DFT results

Formula  System  Theory  Remark  Result
amorphous InGaZnO₄  O atom (bonded to 1 In, 2 Ga and 1 Zn; 2.64 Å from the defect) at an O vacancy holding two H (charge 0; as two H on metals; the missing O was bonded to 2 Ga and 1 Zn; nearest metals Ga at 1.7 Å, Ga at 1.9 Å, Zn at 2.0 Å, Zn at 3.8 Å and In at 3.9 Å)  DFT-r2SCAN  such values missed their lab check; a learned potential made the glass  quadrupole coupling C_Q of ¹⁷O 3.19 MHz; field-gradient asymmetry η 0.39
amorphous In-Ga-Zn-O (In:Ga:Zn = 3:1:2)  O atom (bonded to 2 In, 1 Ga and 1 Zn; 2.79 Å from the defect) at interstitial H (charge -1; as a hydroxyl; nearest metals Zn at 2.3 Å, Ga at 2.4 Å, Zn at 2.7 Å, In at 2.8 Å and Ga at 2.8 Å)  DFT-r2SCAN  such values missed their lab check; a learned potential made the glass; it may ionize in a larger cell; metals trap two of the electrons, and in HSE06 such forms are almost never as stable as charge +1; includes a lasting rearrangement of the glass  quadrupole coupling C_Q of ¹⁷O 3.37 MHz; field-gradient asymmetry η 0.26
amorphous Ga-Zn oxide (Ga:Zn = 5:1)  O atom (bonded to 2 Ga and 1 Zn; 3.69 Å from the defect) at interstitial H (charge +1; as a hydroxyl; nearest metals Ga at 2.5 Å, Ga at 2.5 Å, Zn at 2.6 Å, Zn at 2.9 Å and Ga at 3.1 Å)  LAK on r2SCAN geometries  such values missed their lab check; a learned potential made the glass  quadrupole coupling C_Q of ¹⁷O 5.28 MHz
amorphous Ga2O3  O atom (bonded to 3 Ga at 1.83 to 1.92 Å), defect-free, quenched sample 2  HSE06 on r2SCAN geometries  such values missed their lab check; a learned potential made the glass  quadrupole coupling C_Q of ¹⁷O 5.40 MHz
amorphous In-Ga-Zn-O (In:Ga:Zn = 2:1:1)  O atom (of a hydroxyl; neighbours In at 2.15 Å (which has 5 O), In at 2.25 Å (5 O), In at 2.35 Å (4 O); H at 0.981 Å; 0.98 Å from the defect) at interstitial H (charge -1; as a hydroxyl; nearest metals In at 2.5 Å, In at 2.7 Å, Zn at 2.7 Å, In at 2.8 Å and Ga at 3.0 Å)  DFT-r2SCAN  such values missed their lab check; a learned potential made the glass; metals trap two of the electrons, and in HSE06 such forms are almost never as stable as charge +1; includes a lasting rearrangement of the glass  quadrupole coupling C_Q of ¹⁷O -5.64 MHz; field-gradient asymmetry η 0.49
a-In-Ga-O (cation ratio In:Ga = 3:1)  O atom (bonded to 3 In and 1 Ga; 3.27 Å from the defect) at interstitial H (charge +1; as a hydroxyl; nearest metals In at 2.6 Å, In at 2.6 Å, Ga at 2.8 Å, In at 2.8 Å and In at 3.2 Å)  DFT-r2SCAN  such values missed their lab check; a learned potential made the glass; includes a lasting rearrangement of the glass  quadrupole coupling C_Q of ¹⁷O -2.03 MHz; field-gradient asymmetry η 0.88
amorphous In₂O₃  O atom (bonded to 4 In at 2.09 to 2.29 Å), no defects, quench #4  LAK on r2SCAN geometries  such values missed their lab check; a learned potential made the glass  quadrupole coupling C_Q of ¹⁷O 1.47 MHz
amorphous In-Ga-Zn-O (In:Ga:Zn = 1:1:2)  O atom (bonded to 1 Ga and 3 Zn at 1.89 to 2.19 Å), no defects, quench #2  DFT-r2SCAN  such values missed their lab check; a learned potential made the glass  quadrupole coupling C_Q of ¹⁷O 2.49 MHz; field-gradient asymmetry η 0.36
amorphous In-Ga-Zn-O (In:Ga:Zn = 2:1:2)  O atom (bonded to 1 Ga and 2 Zn; 2.16 Å from the defect) at interstitial H (charge -1; as a hydroxyl; nearest metals Ga at 2.5 Å, Ga at 2.6 Å, Zn at 2.7 Å, Zn at 2.7 Å and Zn at 3.0 Å)  HSE06 on r2SCAN geometries  such values missed their lab check; a learned potential made the glass; it may ionize in a larger cell; metals trap two of the electrons, and in HSE06 such forms are almost never as stable as charge +1; includes a lasting rearrangement of the glass  quadrupole coupling C_Q of ¹⁷O 5.29 MHz
amorphous In-Ga-Zn-O (In:Ga:Zn = 10:1:1)  O atom (bonded to 4 In at 2.15 to 2.21 Å), no defects, quench #1  r2SCAN with semicore states  such values missed their lab check; a learned potential made the glass  quadrupole coupling C_Q of ¹⁷O 2.03 MHz
a-In-Ga-O (cation ratio In:Ga = 2:1)  O atom (bonded to 1 In and 2 Ga at 1.84 to 2.07 Å), no defects, quench #1  HSE06 on r2SCAN geometries  such values missed their lab check; a learned potential made the glass  quadrupole coupling C_Q of ¹⁷O 5.51 MHz
a-Ga-Zn-O (cation ratio Ga:Zn = 1:2)  O atom (bonded to 2 Ga and 2 Zn; 2.78 Å from the defect) at an O vacancy holding two H (charge +2; as one H on metal and a hydroxyl; the missing O was bonded to 2 Ga and 1 Zn; nearest metals Ga at 1.8 Å, Ga at 1.9 Å, Zn at 2.3 Å, Zn at 2.7 Å and Zn at 3.6 Å)  HSE06 on r2SCAN geometries  such values missed their lab check; a learned potential made the glass  quadrupole coupling C_Q of ¹⁷O -3.70 MHz
amorphous In-Zn oxide (In:Zn = 1:3)  O atom (bonded to 1 In and 3 Zn; 3.22 Å from the defect) at an O vacancy holding two H (charge 0; as two H on metals; the missing O was bonded to 1 In and 3 Zn; nearest metals Zn at 1.9 Å, Zn at 2.1 Å, Zn at 2.2 Å, In at 2.3 Å and Zn at 3.0 Å)  HSE06 on r2SCAN geometries  such values missed their lab check; a learned potential made the glass  quadrupole coupling C_Q of ¹⁷O -0.96 MHz
amorphous In-Ga-Zn oxide (In:Ga:Zn = 5:1:3)  O atom (bonded to 2 In and 1 Ga at 1.84 to 2.11 Å), defect-free, quenched sample 4  r2SCAN with semicore states  such values missed their lab check; a learned potential made the glass  quadrupole coupling C_Q of ¹⁷O 4.47 MHz
a-In-Zn-O (cation ratio In:Zn = 5:1)  O atom (bonded to 4 In; 3.93 Å from the defect) at interstitial H (charge -1; as H on metal; nearest metals In at 1.9 Å, In at 2.0 Å, In at 2.7 Å, In at 2.9 Å and In at 3.4 Å)  HSE06 on r2SCAN geometries  such values missed their lab check; a learned potential made the glass; usually not the lowest form at this charge; includes a lasting rearrangement of the glass  quadrupole coupling C_Q of ¹⁷O -3.51 MHz